First-principles data

amorphous SiO2 with one OH group per six Si atoms (Si36O75H6 model), one Xe atom, single-cell bottleneck, center-to-nearest-atom distance 1.1 Å in the pristine glass, closest approach 2.69 Å between Xe and H
functional: rev-vdW-DF2 on r2SCAN+rVV10 geometries
remark: not checked against measurements; the glass is a bond-switching model
gas permeation barrier, taken as the maximum insertion energy along the easiest path through the glass with respect to the free gas: 1.37 eV
diffusion activation energy ED (maximum along the most favourable pathway through the glass, measured from the most stable site): 1.36 eV

In-Ga-Zn oxide (amorphous, 1:3:6 metal atomic ratio), 13 non-hydroxyl O atoms (those within 4 Å of the defect) at interstitial H (charge -1; as a hydroxyl; nearest metals Zn at 2.4 Å, Zn at 2.4 Å, Zn at 2.6 Å, Ga at 2.7 Å and Ga at 2.8 Å)
functional: r2SCAN
remark: not checked against measurements; a learned potential made the glass; metals trap two of the electrons, and in HSE06 such forms are almost never as stable as charge +1; includes a lasting rearrangement of the glass; without the cell's charged background, about 0.2 eV higher per unit of positive charge
mean O 1s binding energy shift in the initial-state approximation, relative to the same atoms without the defect: -0.13 eV

a-SiO2 slab with 4.1 surface OH per nm², MoCl5 adsorbed on a full inhibitor layer of butyl(dimethylamino)dimethylsilane (bound by SiMe2(nBu)(NMe2) + H* → SiC6H15* + C2H7N; 2.1 per nm²), cell footprint 1.45 nm²
functional: r2SCAN+rVV10
remark: one patch of a glass that a learned potential made; the slab has a lower form
nearest-neighbor distance from the molecule's Cl to surface Si: 3.53 angstrom
precursor Mo height relative to the top of the undisturbed layer (highest heavy atom): -1.0 angstrom
total Bader charge of the adsorbed molecule: -0.02 e

elementary step CoH(PF2)(PF3)2* → CoH(PF3)2* + PF2* on CoAl(110) with mixed Al/Co termination
functional: r2SCAN+rVV10//rev-vdW-DF2
remark: the same calculation in rev-vdW-DF2 missed its lab check; the program warned about an electronic state; the slab's lower magnetic state isn't used
energy barrier for the surface reaction from the adsorbed initial state: 0.73 eV

Sb-doped Si3Ge (P-4m2, 2.08% of Si sites substituted, 7.5×10²⁰ cm⁻³), ordered alloy, periodic array of neutral dopants, site beside 2 Si and 2 Ge, at the undoped r2SCAN lattice, site symmetry mm2, no spin-orbit coupling
functional: LAK on r2SCAN geometries
remark: not checked against measurements; another form is close in energy, and other methods may prefer it
free electrons per dopant: 1

system of two uncharged Au atoms in free space, vs. Ecm, classical scattering on the repulsive part of V(r), lowest state found
functional: scalar-relativistic ωB97M-V
remark: not checked against measurements
σMT(E = 100 eV): 5.97 Å²
σMT(E = 300 eV): 3.97 Å²
σMT(E = 1000 eV): 2.34 Å²
σMT(E = 3000 eV): 1.36 Å²

In-Ga-Zn oxide (amorphous, 2:1:2 metal atomic ratio), O atom (bonded to 3 In and 1 Zn; to 2 In and 1 Zn without the defect; 2.61 Å from the defect) at interstitial H (charge -1; as H on metal; nearest metals In at 1.8 Å, Zn at 1.8 Å, In at 3.0 Å, Zn at 3.1 Å and Zn at 3.2 Å)
functional: LAK on r2SCAN geometries
remark: such values missed their lab check; a learned potential made the glass; usually not the lowest form at this charge; the sign means little, as η is near 1
nuclear quadrupole coupling constant C_Q of ¹⁷O: 2.29 MHz

gaseous GaHEt2⁻, doublet, anion of: diethylhydridogallium
functional: ωB97X-D3(BJ)
remark: the ion is at best metastable
zero-point vibrational energy (ZPVE): 3.647 eV

(2×1) reconstruction of clean Si(001), band of the Sn-H stretch of SnH3 bonded to Si (the lower in wavenumber of 2 such; one mode per cell) at the reacting site after the step SnH4(g) → SnH3* + H* (at the two atoms of one dimer (bare Si and bare Si)), cell covering 2.4 square nanometres
functional: PBEsol
remark: the product may have lower forms
average length of the bonds undergoing the stretching vibration: 1.724 angstrom

magnesium at the (11-21)[1-100] symmetric tilt grain boundary in hcp ruthenium, area per solute atom of 0.84 nm²
functional: r2SCAN
remark: only its sign was checked against measurements; the host has moments that may be an artifact
effect of solute on work of separation, per solute atom, Rice-Wang (positive = cohesion-enhancing, negative = embrittling), ground-state solute site on either fracture surface: -1.70 eV
change in ideal work of separation per area, solute in its most stable free-surface site on either side: -0.33 J/m²

aqueous cleavage of the Si-N bond of SiH-NH at a corner of the cage Si4(NH)6, whose other corners bear H (a cluster model of silicon nitride) by acid hydrolysis with H3O⁺, 1 M etchant, 3 more waters treated explicitly, associative channel
functional: ωB97M-V/SMD//B3LYP-D4
remark: this method missed its lab check; no saddle was found, so a constrained structure stands in for it
electronic energy of TS1 (Si–O bond formation) relative to the isolated reactants: -61.1 kJ/mol

V(NMe2)4 adsorbed on hydroxylated α-Al2O3(0001), with 15.3 bridging OH per nm², 0.73 intact molecules per nm²
functional: HSE06-D3//r2SCAN+rVV10
remark: not checked against measurements
adsorption energy, defined as E(adsorbate/surface) − E(surface) − E(free adsorbate): -0.88 eV